Simulation summary

- InYTe3 in Cc: PBE volume 38 Å³ per atom